DFT results

Formula; Symmetry; Case; Theory; ΔEf [eV]
Hf2PtS4Se2; P3m1; neutral Se-on-S antisite (site 1 of 4), 36-atom cell, from the pure elements; rVV10; 0.65